Computed values

compound & symmetry & theory & DOS at E_F with SOC [per eV per atom] \\
\hline
Cu3Au8In2 & Cmmm & r2SCAN & 0.31 \\